First-principles data

## thermal ALD of Ru on Ru(10-15) from RuO4, then CH3OH, doses: 10 Pa for 2 s then 100 Pa for 10 s, with 5 s purges
a mean-field microkinetic model on rev-vdW-DF2 (worse than guessing on published processes) results
remark: this model missed its lab check; every site acts as a step edge in the model; no growth of Ru; that may be false, as this functional puts deposition too far uphill
net Ru loading per cycle at T = 100 °C: 0.00 atoms/nm²

## H-covered Si(001)-2×1, reaction SiCl2(g) + H* → SiHCl2* (insertion in a surface bond) at a surface Si atom, 2.36 nm² cell
r²SCAN+rVV10 results
Si–Si distance for the bond formed in the reaction, in the product: 2.35 Å
d_Si-H (new bond, final state): 1.48 Å

## aqueous [Cu(C5H7NO4)(H2O)3], square pyramidal, doublet, ligand bound by 1 amine N and 1 carboxyl O; ligand, in any protonation state: L-glutamate
ωB97M-V/SMD//B3LYP-D4 with no outer waters results
Cu IAO atomic charge: 1.39 e
intrinsic atomic orbital charge on the L-glutamate ligand: -1.49 e
average IAO charge per water ligand: 0.03 e
intrinsic atomic orbital (IAO) charge of the most positive hydrogen: 0.430 e
spin population on Cu: 0.72

## CH₃C(CH₂)OH adsorbed on the Rh(211) surface
detailed balance with unit sticking on r²SCAN+rVV10//rev-vdW-DF2 results
remark: the same calculation in rev-vdW-DF2 missed its lab check on binding energies; the slab's lower magnetic state isn't used
base-10 logarithm of the desorption rate constant in s⁻¹ at 200 °C: -4.2
base-10 logarithm of the desorption rate constant in s⁻¹ at 300 °C: -0.4
base-10 logarithm of the desorption rate constant in s⁻¹ at 400 °C: 2.2

## freestanding (110)-oriented tetragonal HfO₂ (P42/nmc) thin film with a thickness of 6 cation layers, indexed on a 3.6 × 3.6 × 5.2 Å cell, at -3% biaxial strain, bare
r²SCAN+rVV10 results
remark: not checked against measurements; it may have no barrier to the lower form; only metastable
surface formation energy (mean of both faces, relative to the equally strained crystal): 2.06 J/m2
energy difference ΔE relative to the undeformed monoclinic (P21/c) bulk crystal: 749.2 meV per cation
ΔE above the lowest-energy configuration found for the same film: 126 meV per cation
abs(E_vac(top face) − E_vac(bottom face)): 0.00 eV

## N_W defect 3.1 Å beneath the Si-terminated surface of tetragonal WSi₂(112), N relaxes off the site
BEEF-vdW on rescaled rev-vdW-DF2 geometries results
remark: the same calculation in rev-vdW-DF2 missed its lab check on pure metals; metastable, as a structure with a displaced host atom lies lower
formation energy of substitutional N at the W site relative to NH₃(g) − 3/2 H₂(g) and W(s): 3.57 eV
segregation energy relative to the equivalent site 5.1 Å below the surface (negative if this site is favored): -1.17 eV

## alpha-quartz SiO2 (space group P3221), C on Si's site next to F on O's site, charge 0, spin 1/2, about C1 symmetry, nucleus: O with 2 Si at 1.61 Å, 3.76 Å from the atom with the most spin
HSE06 hybrid DFT results
¹⁷O principal hyperfine coupling constant (smallest in magnitude): -5.33 MHz
¹⁷O A-tensor eigenvalue of intermediate magnitude: -5.41 MHz
¹⁷O A-tensor eigenvalue of largest magnitude: -6.86 MHz
core spin-polarisation contribution to A_iso(¹⁷O): 0.18 MHz

## gaseous Cu(CH3C(O)CHC(CH2)O)(acac), acac: acetylacetonate
ωB97M-V//ωB97X-D3(BJ) results
spin multiplicity of the ground state: 3

## surface-fluorinated α-Al₂O₃(0001), 15.3 F nm⁻², ligand transfer F* + TiCl4 → Cl* + TiFCl3, which hands Cl to a top Al atom (originally bonded to 3 O and 3 F), 1.37 nm² cell
ωB97M-V//r²SCAN+rVV10 results
remark: not checked against measurements; a surface atom is also pulled from its site; the product has a lower form
overall reaction energy, separated reactants to separated products: 2.80 eV
product desorption energy: 1.48 eV

## Mn segregated to the coincidence interface between Cu(001) and TiN(001), substituting for Cu 0.9 Å from the interface plane, one solute atom per 0.83 nm², matched at 13:9 surface cells, rotated by 33.7°, TiN strained by 1.5% and 1.5%
r2SCAN meta-GGA results
remark: not checked against measurements; an idealized interface, with no sites tried inside the TiN
segregation energy relative to a substitutional site in bulk Cu (negative = favorable segregation): -0.49 eV

## CCHCHCCCHCC(a) → CCHCHCCCHC(a) + C(a) on the iridium (211) surface
rev-vdW-DF2 results
r‡(C–C), breaking bond: 2.04 Å
ν‡ (magnitude of the imaginary frequency, fixed slab): 468 cm^-1
q_Bader(ads) at the TS: -1.10 e
zero-point vibrational energy correction to the forward reaction barrier: -0.06 eV

## tellurium-doped Hf₀.₅Zr₀.₅O₂, monoclinic P21/c polymorph, 3.12% cation-site doping, stress-free, one quasi-random Zr16Hf15TeO64 cell
r2SCAN meta-GGA results
remark: not checked against measurements
mean high-frequency relative permittivity: 4.76

## reaction cyclo[CCHCHCHCH]* → cyclo[CCCHCHCH]* + H* on Al/Sc-terminated Al3Sc(111) precovered with 13.8 Al per nm², 1.16 nm² cell
optB88-vdW//rev-vdW-DF2 results
remark: not checked against measurements; the surface itself rearranges; an adsorbed state may be short-lived
reaction energy relative to isolated adsorbed species, without coadsorbate interactions: 0.17 eV

## InGaZnO₄ (amorphous, low density, 4.75 g/cm³), In atom (neighbours O at 2.11, 2.12, 2.14, 2.14 and 2.36 Å; nearest metal Ga at 3.03 Å; 5.39 Å from the defect) at an O vacancy holding one H (charge 0; as H on metal; the missing O was bonded to 1 In, 1 Ga and 1 Zn; nearest metals Zn at 1.7 Å, Ga at 1.9 Å, In at 2.8 Å, Ga at 3.2 Å and Zn at 3.7 Å)
HSE06 on r²SCAN geometries results
remark: a learned potential made the glass; it may ionize in a larger cell; this form is never the stable one in HSE06
integrated s spin density within the atom's PAW sphere: 0.013 electrons
atomic p spin population (PAW sphere): 0.006 electrons
local d spin magnetization in the PAW sphere: 0.001 electrons

## cyclic fragment cyclo[CH₂CH₂CH₂CH₂CH] adsorbed on the θ-CuAl₂(001) surface with Al termination
rev-vdW-DF2 results
net QTAIM charge on the adsorbate: -0.73 e
work function change upon adsorption at one adsorbate per 1.46 nm²: -0.08 eV
ω_max of the adsorbate (harmonic): 2989 cm^-1

## molybdenum phosphide (space group P6̄m2, hexagonal), freestanding 1.11-nm-thick (0001)-oriented thin film, 7 atomic layers, both faces Mo-terminated, with 5.5 N atoms/nm² adsorbed in an ordered layer on the top face
PBEsol on rescaled r²SCAN geometries results
density of states at the Fermi energy per conductor atom: 0.719 states/(eV atom)

## 6-atom Al cluster on the TiN(111) surface terminated with a monolayer of NH substituting for the next N layer, lowest form found, unreacted with the surface
r²SCAN+rVV10 results
remark: this method missed its lab check; an idealized termination
energy released per atom when isolated adatoms aggregate into the cluster (positive if exothermic): -0.34 eV
detachment energy of one atom to an isolated adatom: -0.71 eV
excess energy per atom relative to the bulk metal: 0.52 eV
binding energy per atom relative to free atoms (positive = bound): 3.22 eV
E_4 + E_2 − EN (adsorbed clusters, N the total number of atoms): -0.93 eV
E_3 + E_3 − EN (adsorbed clusters, N the total number of atoms): -0.42 eV

## a-InZnO (In:Zn = 1:1), In atom (bonded to 5 O; to 6 O without the defect; 2.75 Å from the defect) at interstitial H (charge -1; as a hydroxyl; nearest metals Zn at 2.7 Å, In at 2.7 Å, In at 2.8 Å, Zn at 2.8 Å and In at 3.0 Å)
r2SCAN meta-GGA results
remark: not checked against measurements; a learned potential made the glass; it may ionize in a larger cell; metals trap two of the electrons, and in HSE06 such forms are almost never as stable as charge +1; includes a lasting rearrangement of the glass; without the cell's charged background, about 0.2 eV higher per unit of positive charge; with the core hole its sign may differ
initial-state In 1s core-level shift (CLS) from the mean In binding energy in the defect-free film: 0.64 eV
In 1s binding energy shift without final-state effects, relative to the same atom in the absence of the defect: 0.56 eV

## carbon (space group Fd3̄m, cubic), Cᵢ-Hᵢ associate, charge -1, Cs symmetry, local vibrational mode: the highest of 7 found about its light atoms, mainly a stretch of C-H
RPBE at r²SCAN's lattice results
harmonic wavenumber: 3708 cm^-1

## copper (space group Fm3̄m, cubic), Ti-P complex formed by replacing two Cu atoms with one Ti and one P, 108-site supercell
PBEsol on rescaled r²SCAN geometries results
remark: the same calculation in r2SCAN missed its lab check on indium's pairs in Cu and Ag
binding energy of the lowest-energy configuration found (positive = attractive): 0.270 eV

## AlMe3 adsorbed on bare zinc-blende ZnS(110), coverage 0.82 per nm², intact
rev-vdW-DF2//r²SCAN+rVV10 results
remark: the same calculation in r2SCAN+rVV10 missed its lab check
adsorption energy relative to ½ Al2Me6: -0.47 eV

## gas-phase dissociative ionization e⁻ + NMe3 → CH2NMe2 + H⁺ + 2 e⁻, parent molecule: trimethylamine
ωB97M-V//ωB97X-D3(BJ) results
thermochemical threshold Eth(0 K): 17.31 eV

## clean cubic TaN(100) in a distorted geometry, surface Ta atom (bonded to 5 N, and to O of the adsorbate; 0.6 Å below the adsorbate-free surface's top heavy atom) beside intact adsorbed EtOH, coverage 0.65 per nm²
RPBE ΔSCF on r²SCAN+rVV10 geometries results
remark: its lab check passed, but had no case like this; the thin slab distorts; the surface is metastable, as it has a lower form; the slab is probably too thin, so it may be 0.4 eV off; its calibration, in a metal, may not carry over
Ta 4f7/2 BE (vs. EF, one-point calibration to experiment): 23.81 eV

## the aqueous cleavage of the In-N bond of In(OH)2(H2O)-NHIn(OH)2(H2O) (a cluster model of InN) by F⁻, 3 further explicit waters, etchant at 1 mol/L, a path on which the metal first binds the new group
r²SCAN-D4/SMD//B3LYP-D4 results
remark: this method missed its lab check; the metal has fewer neighbors than in many solids, so may react far more easily than its film; the metal may hold too few waters; ωB97M-V's barriers on metals are below measured ones; forms with a further bridge, which can be much lower, were left out
ΔG‡ at 25 °C (maximum rise in G from the reactants or any prior minimum): 70.1 kJ/mol
decadic logarithm of the Eyring–Polanyi rate per bond in s⁻¹ at 25 °C with etchant at 1 mol dm⁻³: 0.5